First-principles data

| compound | space group | case | method | result |
|---|---|---|---|---|
| Co4B3 | C2/c | -0.5% uniaxial strain along [001] | DFT (PBE) | longest Co–neighbour distance in the first coordination sphere 2.240 Å; mean transverse strain ε_trans 0.157 % |
| CoV2Se4 | C2/m | -1% uniaxial strain along [100] | r2SCAN meta-GGA | longest Co–neighbour distance in the first coordination sphere 2.449 Å; mean transverse strain ε_trans 0.205 % |
| Co3NiSi8 | C2/m | +1% uniaxial strain along [010] | r2SCAN meta-GGA | longest Co–neighbour distance in the first coordination sphere 2.314 Å; mean transverse strain ε_trans -0.291 % |
| CoFe | Amm2 | -1.2% biaxial strain in the (100) plane | DFT (PBEsol) | longest Co–neighbour distance in the first coordination sphere 2.426 Å; out-of-plane strain ε_⊥ for the (100) orientation 0.886 % |
| RuRhCo2 | Cmmm | - | DFT (PBEsol) | longest Co–neighbour distance in the first coordination sphere 2.585 Å |
| Fe5Co2Pd2Ni | Amm2 | +1% uniaxial strain along [100] | DFT (PBEsol) | longest Co–neighbour distance in the first coordination sphere 2.848 Å; mean transverse strain ε_trans -0.356 % |
| Co2PtNiSi4 | Pm | -2% biaxial strain in the (001) plane | DFT (PBEsol) | longest Co–neighbour distance in the first coordination sphere 2.838 Å; out-of-plane strain ε_⊥ for the (001) orientation 1.848 % |
| Co4Pt3Pd | Pmmm | at 4 GPa | DFT (PBEsol) | longest Co–neighbour distance in the first coordination sphere 2.646 Å; ΔV/V_0 -1.586 % |
| IrCoNi2Si4 | Pm | +2.4% biaxial strain in the (001) plane | DFT (PBEsol) | longest Co–neighbour distance in the first coordination sphere 2.772 Å; out-of-plane strain ε_⊥ for the (001) orientation -2.344 % |
| Fe2CoNi | P2/m | -2.4% biaxial strain in the (100) plane | DFT (PBE) | longest Co–neighbour distance in the first coordination sphere 2.483 Å; out-of-plane strain ε_⊥ for the (100) orientation 1.463 % |
| olivine-type LiCoPO4 | - | - | DFT (PBE) | longest Co–neighbour distance in the first coordination sphere 2.307 Å |
| Cu2CoSnS4 | Fmm2 | +1% uniaxial strain along [010] | DFT (PBEsol) | longest Co–neighbour distance in the first coordination sphere 2.212 Å; mean transverse strain ε_trans -0.345 % |